formula	system	theory	remark	average reaction energy from zero to this coverage [eV]	mean ΔE_rxn from 4.8 nm⁻² up to this coverage [eV]
Ge(111), with one Cl on each top Ge atom, after adsorbing 6.4 Cl per nm²	reaction 1/2 Cl2(g) → Cl(surface), 1.25 nm² cell	rev-vdW-DF2//r²SCAN+rVV10	r2SCAN+rVV10 missed its lab check on metals; a rebuilt layer, which a real surface needn't reach	-1.04	-1.25